Within r2SCAN+rVV10, triclinic Nb<sub>3</sub>TaHf<sub>4</sub>O<sub>18</sub> (space group No. 1) (NM calculation) is found to have a formation energy of -3.4 eV per atom.
YMn4Ag3 (space group P4/mmm) was studied in DFT-r2SCAN, where its formation energy equals -0.1 eV per atom.
Within DFT-r2SCAN, orthorhombic NiGeTe (space group No. 29) is found to have a formation energy of -0.1 eV per atom.
Within r2SCAN+rVV10, K4Cu3Cl8 (space group Cmmm) is found to have a formation energy of -1.5 eV per atom.
Within r2SCAN+rVV10, orthorhombic AuAg<sub>4</sub>SbTe<sub>4</sub> (space group No. 36) is found to have a formation energy of 0.0 eV per atom.
orthorhombic MnTaP (space group No. 62) was studied in DFT-PBE, where its formation energy equals -0.8 eV per atom.
Within DFT-HSE06, tetragonal FeSbO<sub>4</sub> (space group No. 109) is found to have a formation energy of -1.6 eV per atom.
Within DFT-r2SCAN, tetragonal Nb<sub>4</sub>Ti<sub>8</sub>Mg<sub>6</sub>N<sub>17</sub> (space group No. 88) (NM calculation) is found to have a formation energy of -1.5 eV per atom.
Within r2SCAN+U, NiMn2Cl6 (space group P2/m) is found to have a formation energy of -1.4 eV per atom.
Within DFT-r2SCAN, tetragonal NiLi<sub>3</sub>H<sub>5</sub> (space group No. 123) is found to have a formation energy of -0.3 eV per atom.
Within DFT-r2SCAN, tetragonal TaAc<sub>2</sub>LiO<sub>6</sub> (space group No. 87) is found to have a formation energy of -3.4 eV per atom.
Within DFT-r2SCAN, RuBe (space group Pm-3m) is found to have a formation energy of -0.2 eV per atom.